DFT results

Within r²SCAN+rVV10, tetragonal (P42/nmc) ZrO2 with Ga on 6.25% of the cation sites and compensating vacancies on 1.56% of the O sites (clamped to the polar phase's (001) plane at -2% biaxial strain, in its own lowest orientation, one quasi-random Zr30Ga2O63 cell) is found to have an ECN(Ga) of 4.1, a mean bond distance of Ga to its bonded neighbours of 1.887 Å, an ECN(Zr) of 6.7, a mean bond distance of Zr to its bonded neighbours of 2.142 Å, an ECN(O) of 3.3 and a mean bond distance of O to its bonded neighbours of 2.124 Å.

wz-GaN:Sc (41.7 at.% of cations) with Sc in unbroken [0001] columns (unstrained Ga<sub>28</sub>Sc<sub>20</sub>N<sub>48</sub> supercell) was studied in r²SCAN+rVV10, where its ECN(Ga) equals 4.0, its mean bond distance of Ga to its bonded neighbours equals 1.957 Å, its ECN(Sc) equals 4.0, its mean bond distance of Sc to its bonded neighbours equals 2.088 Å, its ECN(N) equals 3.9 and its mean bond distance of N to its bonded neighbours equals 2.002 Å.

Within r²SCAN+rVV10, P42/nmc tetragonal Hf<sub>0.5</sub>Zr<sub>0.5</sub>O<sub>2</sub>, Ga on 6.25% of cation sites, compensating O vacancies on 1.56% of O sites (lattice-matched to the polar phase's (111) plane under +3% biaxial strain, own minimum-energy orientation, cation disorder from a single Hf<sub>15</sub>Zr<sub>15</sub>Ga<sub>2</sub>O<sub>63</sub> SQS) (remark: the tetragonal cell is distorted, and is tetragonal only on average) is found to have an ECN(Ga) of 4.2, a mean bond distance of Ga to its bonded neighbours of 1.904 Å, an ECN(Hf) of 6.0, a mean bond distance of Hf to its bonded neighbours of 2.103 Å, an ECN(Zr) of 6.6 and a mean bond distance of Zr to its bonded neighbours of 2.158 Å.

wurtzite GaN with Sc on 8.33% of the cation sites ((0001) film at +2% biaxial strain, one quasi-random Ga44Sc4N48 cell) was studied in r²SCAN+rVV10, where its ECN(Ga) equals 4.0, its mean bond distance of Ga to its bonded neighbours equals 1.967 Å, its ECN(Sc) equals 4.0, its mean bond distance of Sc to its bonded neighbours equals 2.084 Å, its ECN(N) equals 4.0 and its mean bond distance of N to its bonded neighbours equals 1.974 Å.